Compound; Symmetry; Theory; Remark; Result
Al2In2BiAsSb2; Fmm2; MACE-MPA-0 (machine-learned potential); without LO-TO splitting; maximum zone-center phonon frequency (no LO-TO splitting) 289 cm^-1
tetragonal Ni2PdRhGe2; P4mm; DFT-PBEsol; -; volume per atom 13.0 Å³ per atom